DFT results

According to r²SCAN, titanium incorporated on the phosphorus sublattice (TiP) in Mg$_{3}$Pb$_{3}$P$_{2}$TeO$_{14}$ (space group P321) (1 in 4) has a total magnetization of the cell of 1 Bohr magnetons and a highest spin moment of any atom of 0.185 Bohr magnetons.
According to GGA-PBEsol, Li substituting for Mg in MgGa2HfO6 (space group R3) (1 in 4) has a total magnetization of the cell of 0.999 Bohr magnetons and a highest spin moment of any atom of 0.106 Bohr magnetons.
According to HISS, tantalum incorporated on the molybdenum sublattice (TaMo) in Ca$_{2}$ScMoO$_{6}$ (space group C2/m) (1 in 4) has a total magnetization of the cell of 3 Bohr magnetons and a highest spin moment of any atom of 0.620 Bohr magnetons.
According to GGA-PBEsol, a neutral vacancy on the cesium sublattice (VCs) (12-fold site) in Cs$_{2}$CO$_{3}$ (space group P2$_{1}$/c) (24-atom cell) (remark: doubtful) has a total magnetization of the cell of 1 Bohr magnetons.
According to GAM, calcium incorporated on the molybdenum sublattice (CaMo) in layered hexagonal MgMoN$_{2}$ (1 in 8) (remark: doubtful: the moment doesn't fit the electron count, so bands are partly filled on this k-mesh) has a total magnetization of the cell of 2.123 Bohr magnetons and a highest spin moment of any atom of 0.454 Bohr magnetons.
According to HISS, the neutral rhodium self-interstitial ($\mathrm{Rh_{i}}$) in SrRhCoO$_{6}$ (space group P312) (27-atom cell) has a total magnetization of the cell of 3 Bohr magnetons and a highest spin moment of any atom of 0.531 Bohr magnetons.
At the DFT-LDA level, rhodium incorporated on the silicon sublattice (RhSi) in beta-Y$_{2}$Si$_{2}$O$_{7}$ (space group C2/m) (1 in 6) shows a total magnetization of the cell of 1 Bohr magnetons and a highest spin moment of any atom of 0.403 Bohr magnetons.
According to PBEsol+D3(BJ), a neutral vacancy on the magnesium sublattice (VMg) in Mg$_{2}$CdHgTe$_{4}$ (space group Amm2) (32-atom cell) (remark: doubtful: the moment doesn't fit the electron count, so bands are partly filled on this k-mesh) has a total magnetization of the cell of 0.841 Bohr magnetons and a highest spin moment of any atom of 0.204 Bohr magnetons.